Simulation summary

## beta′-molybdic oxide (space group P2_1/c)
r²SCAN+U results
elastic shear modulus: 42 GPa
Young modulus: 90 GPa

## K2S3O10 (space group P-1)
HSE06 hybrid DFT results
theoretical band gap: 7.33 eV

## MgZn3S4 (space group P-43m), P on S's site
the study of a defect (r²SCAN+rVV10, along one configuration coordinate) results
acceptor-related photoluminescence bandwidth (room temperature): 0.36 eV
Huang–Rhys parameter S of the defect center: 10.0

## HfY2N3(10-12) surface (space group P-3m1)
r2SCAN meta-GGA results
remark: on (10−12), N next to Y, H to N and Y
DFT-r2SCAN reaction barrier for NH3 dissociation from the adsorbed molecular precursor: 0.47 eV
transition-state (TS) energy for NH3 splitting at the r2SCAN level: -0.26 eV